DFT results

crystal  symmetry  case  theory  result  experimental value
HfCo2Bi  P3  -  r2SCAN+rVV10  density 12.11 g/cm³; energy above competing phases 98 meV/atom; cohesive energy 4.96 eV/atom; states at Fermi level 0.31 per eV per atom  -
TiWS4  P2  -  r2SCAN+rVV10  density 5.08 g/cm³; energy above competing phases 46 meV/atom; cohesive energy 5.44 eV/atom; states at Fermi level 0.10 per eV per atom  -
Cu8NiTa10F60  I4/m  -  r2SCAN+U  density 3.02 g/cm³; energy above competing phases 62 meV/atom  -
TcSi2  I4/mmm  -  r²SCAN  density 6.61 g/cm³; energy above competing phases 168 meV/atom; cohesive energy 5.55 eV/atom; states at Fermi level 0.47 per eV per atom  -
Sc3Hf4N8  C2/m  -  r²SCAN  density 8.77 g/cm³; energy above competing phases 79 meV/atom; cohesive energy 7.02 eV/atom; states at Fermi level 0.11 per eV per atom  -
B2 CsAu  -  -  r²SCAN  density 7.02 g/cm³; energy above competing phases -26 meV/atom; cohesive energy 2.41 eV/atom  density 7.065 g/cm³ (CsCl type)
In2SiSe5  P-3m1  -  r2SCAN+rVV10  density 5.66 g/cm³; energy above competing phases 256 meV/atom; cohesive energy 3.31 eV/atom; states at Fermi level 0.18 per eV per atom  -
ZnGeF4  P21/c  -  r²SCAN  density 4.11 g/cm³; energy above competing phases 31 meV/atom; cohesive energy 3.86 eV/atom  -
YRhZnSi  Pnma  spin-restricted  r²SCAN  density 6.87 g/cm³; cohesive energy 4.74 eV/atom; states at Fermi level 0.432 per eV per atom  -
BiCu4O3  P21/c  -  r2SCAN+rVV10  density 8.06 g/cm³; energy above competing phases 82 meV/atom; cohesive energy 4.10 eV/atom  -
Ga(HF2)F2  P21/m  -  r2SCAN+rVV10  density 3.64 g/cm³; energy above competing phases 48 meV/atom; cohesive energy 3.96 eV/atom  -
GeIr2O7  P21/c  -  r2SCAN+rVV10  density 9.38 g/cm³; energy above competing phases 60 meV/atom; cohesive energy 5.03 eV/atom; states at Fermi level 0.31 per eV per atom  -
Th3IrO4H4  P4/mmm  -  r2SCAN+rVV10  density 11.01 g/cm³; energy above competing phases 107 meV/atom; cohesive energy 6.24 eV/atom; states at Fermi level 0.15 per eV per atom  -
In2S3  R3m  -  r2SCAN+rVV10  density 4.52 g/cm³; cohesive energy 3.65 eV/atom  In2S3 (I41/amd): cohesive energy 3.45 eV per atom (heats of formation); In2S3 (β, I41/amd): density 4.61 g/cm³
V2RuSi6  Cccm  -  r²SCAN  density 5.50 g/cm³; energy above competing phases 68 meV/atom; cohesive energy 5.28 eV/atom  -
Rh2S3  R-3c  -  r2SCAN+rVV10  density 6.20 g/cm³; cohesive energy 4.82 eV/atom  Rh2S3 (Pbcn): cohesive energy 4.61 eV per atom; Rh2S3 (orthorhombic, Pbcn): density 6.4 g/cm³
AuGaSiF6  P1  -  r²SCAN  density 4.83 g/cm³; energy above competing phases 52 meV/atom; cohesive energy 4.50 eV/atom; states at Fermi level 0.07 per eV per atom  -
MnScN2  P21/c  -  r²SCAN  density 5.09 g/cm³; cohesive energy 5.57 eV/atom  -
Mg3VN2Se2  P21/c  -  r2SCAN+rVV10  density 4.01 g/cm³; energy above competing phases 125 meV/atom; states at Fermi level 0.05 per eV per atom  -
GaTi3O6  Pmma  -  r2SCAN+U  density 4.51 g/cm³; energy above competing phases 37 meV/atom; states at Fermi level 0.18 per eV per atom  -
SrBe3O4  P-62c  -  r²SCAN  density 3.65 g/cm³; energy above competing phases -10 meV/atom; cohesive energy 6.06 eV/atom  -
Pt3Ge  I4/mcm  -  r²SCAN  density 17.88 g/cm³; cohesive energy 5.54 eV/atom; states at Fermi level 0.169 per eV per atom  -
CoRu2S6  Pbca  -  r2SCAN+rVV10  density 5.75 g/cm³; energy above competing phases 13 meV/atom; cohesive energy 4.74 eV/atom; states at Fermi level 0.12 per eV per atom  -
Cu5GaO4  R-3m  -  r²SCAN  density 6.42 g/cm³; energy above competing phases 77 meV/atom; cohesive energy 4.20 eV/atom  -